Calculations on Hf₄CsN₅ [R3̄m, no. 166] with r2SCAN+rVV10 yield a shear modulus of 101 GPa and a Young's modulus of elasticity of 253 GPa.
Calculations on Li4MoFe8 [I4/m] with DFT (r2SCAN) yield an E_f of 0.26 eV atom⁻¹.
With DD-RSH-CAM with spin-orbit coupling, we obtain for Si2As2H7 [P-1] a theoretical smallest vertical gap relative to the band gap Eg, both from DD-RSH-CAM of 0.17 eV.
With HSEsol, we obtain for Zn₄MgSe₅ [Imm2, no. 44] a V/N of 22.1 Å³ per atom.